compound, space group, system, theory, remark, result
MgFe(CO3)2, No. 2, "(011)-oriented surface, terminated by 2 O, with MgFeC2O2 beneath, from the bulk band edges", r2SCAN+U, -, electron affinity 2.61 eV
tetragonal Heusler Rh2CoSb, -, "(101)-oriented surface, Rh-terminated, with Co beneath", r2SCAN, -, work function 4.56 eV
PbTi2O5 (lead titanium oxide), No. 59, "(001)-oriented surface, Pb-terminated, with 2 O and 2 Ti beneath, from the bulk band edges", HSE06, -, ionization potential 5.21 eV
wurtzite BeSe, -, "H_{i}, in the growth limit that most favours this defect", r2SCAN with HSE06 band edges, -, formation energy with Fermi level at valence band top (charge +1) 1.25 eV; formation energy with Fermi level at valence band top (charge -1) 4.18 eV
Y4Al2O9, P21/c, "(20-1) surface, ending in half a plane of AlO2 over half a plane of Y4O5, half a plane of AlO2 and AlO2, from the bulk band edges", HSE06, -, ionization potential 6.94 eV
CeIr2, Fd-3m, "(110) surface, ending in half a plane of CeIr over Ir", r2SCAN, -, surface energy 1.93 J/m²
AgNO3, R3c, F on O's site, r2SCAN with HSE06 band edges, -, unpaired electrons (charge +1) 0.00; unpaired electrons (charge 0) 1; unpaired electrons (charge -1) 0.00
sinoite (Si2ON2), -, "(010)-oriented surface, terminated by 2 N, with 2 Si beneath, from the bulk band edges", HSE06, -, ionization potential 7.83 eV
tetragonal Mo5Si3, No. 140, dilute solid solution of silver, r2SCAN, it replaces Mo, heat of solution at saturation 1.92 eV; change of volume 2.7 Å³ per solute atom
AgMg2InS4 (silver magnesium indium sulfide), No. 121, "Mg_{Ag}, in the growth limit that most favours this defect", r2SCAN with HSE06 band edges, further charges may be stable, formation energy with Fermi level in mid gap 0.09 eV
MgO, Fm-3m, B on Mg's site next to N on O's site, HSE06, some electrons of B_Mg(-2) may be the host's own, binding energy (positive if they attract) (Fermi level at the conduction band's bottom) 1.52 eV
NaMn(CN)3, No. 148, "(01-12)-oriented surface, terminated by Na (out of NaC), with N, C (out of NaC) and N beneath, from the bulk band edges", r2SCAN, -, ionization potential 5.49 eV
C11H10Cl2CuIN2S2, No. 2, "(100)-oriented surface, terminated by H (out of CH), with S (out of CS), C (out of CH), H (out of CH), H, C, S, C (out of CS), C, C (out of CH) and H beneath, from the bulk band edges", HSE06, -, electron affinity 1.87 eV
1T-HfS2, No. 164, vanadium-on-Hf substitution, r2SCAN+rVV10 with HSE06 band edges, -, transition level above valence band (+1/0) 0.31 eV; transition level below conduction band (+1/0) 1.55 eV; transition level above valence band (0/-1) 0.67 eV; transition level below conduction band (0/-1) 1.19 eV; transition level above valence band (-1/-2) 1.51 eV; transition level below conduction band (-1/-2) 0.34 eV
Cu2ZnO4, Fd-3m, "(111) surface, ending in half a plane of Cu over O, from the bulk band edges", r2SCAN, -, ionization potential 6.33 eV
CoAl6Si2 (cobalt aluminum silicide), No. 189, "(0001)-oriented surface, CoAl3-terminated, with Al3Si2 beneath", r2SCAN, -, work function 4.68 eV
Sr2TaN3, C2/c, "interstitial Ta, in the growth that favours it most", r2SCAN with HSE06 band edges, -, formation energy with Fermi level at valence band top (charge -1) 6.51 eV
Mn-Ga compound MnGa4, No. 229, dilute solid solution of chromium, r2SCAN, it replaces Mn; with a chemical potential of -0.7 eV for the replaced atom, heat of solution from its element -0.50 eV
B2CS, No. 122, V_{C}, r2SCAN with HSE06 band edges, further charges may be stable, unpaired electrons (charge +2) 0.00; unpaired electrons (charge 0) 0.00; unpaired electrons (charge -1) 1; unpaired electrons (charge -2) 0.00
trirutile-type Bi2MgO6, -, "H_{i}, reservoirs: phases into which the host would decompose", r2SCAN with HSE06 band edges, "Its formation energy is below zero at every Fermi level, so either the crystal takes up this defect in bulk, or a competing phase that would limit it isn't listed", formation energy with Fermi level at valence band top (charge +1) -1.33 eV; formation energy with Fermi level at valence band top (charge 0) -0.31 eV
Y3IrO6 (yttrium iridium oxide), No. 148, "(14-50)-oriented surface, YO2-terminated, with YIrO2 beneath", r2SCAN, -, work function 3.61 eV
Co-Pt compound CoPt2, No. 139, "(101)-oriented surface, terminated by a half layer of Co, with Pt beneath", r2SCAN, -, moment within spheres of topmost atoms (Co) 2.24 μB; moment within spheres of topmost atoms (Pt) 0.33 μB
wurtzite GaN, No. 186, (Be_{Ga} + V_{Ga}) complex, HSE06, Be_Ga–v_Ga(0) can rearrange into a lower defect; Be_Ga–v_Ga can rearrange into a lower defect; another spin is within 0.1 eV, net spin moment (charge 0) 0 μB
Ag7TaS6 (silver tantalum sulfide), No. 7, "W_{Ta}, in the growth limit that most favours this defect", r2SCAN with HSE06 band edges, further charges may be stable, formation energy with Fermi level at valence band top (charge +1) -0.10 eV; formation energy with Fermi level at valence band top (charge 0) 1.15 eV; formation energy with Fermi level at valence band top (charge -1) 3.00 eV